Computed values

Compound  Symmetry  Theory  Remark  Energy of mixing ΔE_mix (reference states: TiVO4 and HfVO4, both in space group I-4m2) [meV atom⁻¹]
V2TiHfO8  C222  DFT (PBE)  doubtful: it includes the strain energy of another functional's geometry  -0.124